DFT results

## Nb11Mo in Immm, on the lattice of V11Mo
r²SCAN results
nearest-neighbor distance averaged over all atoms: 2.585 Å
mean first-shell distance at the Nb site: 2.680 Å

## Lu2Rh5B4 in Fmmm
r²SCAN results
cell volume per atom: 13.2 Å³ per atom

## CoPdAu2In in P3m1
PET-OMat-S (machine-learned potential) results
isotropic shear modulus μ (Hill approximation): 19.71 GPa
isotropic Young's modulus in the Voigt–Reuss–Hill (VRH) scheme: 55.67 GPa
c11: 135.1 GPa
c12: 101.5 GPa
c13: 75.35 GPa
c33: 178.1 GPa

## Ti4C3 in R-3m
GGA-PBEsol results
computed energy gap: 0.00 eV

## C46H26Br6N8O12 in P-1, at 3 GPa
vdW-DF2 results
remark: doubtful
me*: 4.24 mₑ

## Cu2ScInS4 in P2221
HSE results
crystallographic density Dx: 4.030 g/cm^3
nearest-neighbor distance averaged over all atoms: 2.372 Å
unit-cell parameter a: 5.521 Å
cell length b: 11.24 Å
c-axis lattice parameter: 5.514 Å
⟨dNN⟩ (Cu site, 4-fold coordination): 2.348 Å

## Ba3In2As2P2 in Cm, -1.5% biaxial strain in the (001) plane
SOGGA results
elastic strain energy: 3.488 meV atom⁻¹
avg. in-plane stress (+ = tension): -1.250 GPa

## zirconium silicon telluride, isolated sheet, +2% uniaxial strain along the shortest lattice vector
GGA-PBEsol results
remark: doubtful
elastic strain energy: 4.478 meV atom⁻¹

## GaAl3P2As2 in Cmm2
PET-MAD-S 1.6 (machine-learned potential) results
E_form: -0.62 eV per atom

## ScHI2 in R3m
LDA+U results
hole conductivity effective mass (directional harmonic mean): 1.151 mₑ

## Ru7Al in I4/mmm
GGA-PBEsol results
crystallographic density Dx: 11.30 g/cm^3
nearest-neighbor distance averaged over all atoms: 2.611 Å
unit-cell parameter a: 3.750 Å
c-axis lattice parameter: 15.35 Å
⟨dNN⟩ (Ru site, 12-fold coordination): 2.671 Å

## TiAg2Al5 in I4/mmm
HSE12 results
computed energy gap: 0.00 eV